Calculated properties

unsupported (001) nanosheet comprising 6 cationic layers of m-Hf₀.₅Zr₀.₅O₂ (P21/c), Hf/Zr in alternate layers, double-sided adsorption, 4 H₂O per side, cell area 27 Å² | HSE06 on r2SCAN+rVV10 geometries (remark: not checked against measurements) | energy relative to the bulk monoclinic (P21/c) phase and free H2O at 0 K -163.3 meV per cation | energy of the crystal that it was cut from relative to the bulk monoclinic (P21/c) phase 0.1 meV per cation
a free-standing (100) film of 8 cation layers cut from tetragonal (P42/nmc) HfO2, indexed on a 3.6 × 3.6 × 5.2 Å cell, with 2 H2O taken up on each face per 37 Å² cell | r2SCAN on r2SCAN+rVV10 geometries (remark: not checked against measurements) | energy relative to the bulk monoclinic (P21/c) phase and free H2O at 0 K 186.3 meV per cation | energy of the crystal that it was cut from relative to the bulk monoclinic (P21/c) phase 147.5 meV per cation
unsupported (111) nanosheet comprising 5 cationic layers of m-ZrO₂ (P21/c), 6 H₂O adsorbed on each surface per 49 Å² cell | r2SCAN on r2SCAN+rVV10 geometries (remark: not checked against measurements) | energy relative to the bulk monoclinic (P21/c) phase and free H2O at 0 K -195.2 meV per cation